Calculated properties

1. Ga2S2Te in #109, biaxial ε_∥ = +2.4%, (001) plane: HSE06@PBE theoretical lowest direct band-gap energy E_dir 3.077 eV